LaNi2Ga (R-3m) by GGA-PBEsol -> resistivity times mean free path, ρλ (mean over directions) 11.02 10⁻¹⁶ Ω m², resistivity times mean free path, ρλ (in the basal plane) 9.526 10⁻¹⁶ Ω m², resistivity times mean free path, ρλ (along c) 16.03 10⁻¹⁶ Ω m², Poisson's ratio (Hill average) 0.335, longitudinal speed of sound in a polycrystal 4.260 km/s, transverse speed of sound in a polycrystal 2.122 km/s
IrCu2Zn (I4/mmm) by GGA-PBEsol -> resistivity times mean free path, ρλ (mean over directions) 10.23 10⁻¹⁶ Ω m², resistivity times mean free path, ρλ (in the basal plane) 10.68 10⁻¹⁶ Ω m², resistivity times mean free path, ρλ (along c) 9.441 10⁻¹⁶ Ω m², Poisson's ratio (Hill average) 0.375, longitudinal speed of sound in a polycrystal 4.611 km/s, transverse speed of sound in a polycrystal 2.064 km/s
Cu₂LiAu (P4/mmm) by GGA-PBEsol -> resistivity times mean free path, ρλ (mean over directions) 9.749 10⁻¹⁶ Ω m², resistivity times mean free path, ρλ (in the basal plane) 9.967 10⁻¹⁶ Ω m², resistivity times mean free path, ρλ (along c) 9.339 10⁻¹⁶ Ω m², Poisson's ratio (Hill average) 0.329, longitudinal speed of sound in a polycrystal 4.096 km/s, transverse speed of sound in a polycrystal 2.068 km/s
CuAgZr₂ (P4mm) by GGA-PBEsol -> resistivity times mean free path, ρλ (mean over directions) 11.64 10⁻¹⁶ Ω m², resistivity times mean free path, ρλ (in the basal plane) 10.89 10⁻¹⁶ Ω m², resistivity times mean free path, ρλ (along c) 13.49 10⁻¹⁶ Ω m², Poisson's ratio (Hill average) 0.317, longitudinal speed of sound in a polycrystal 4.890 km/s, transverse speed of sound in a polycrystal 2.534 km/s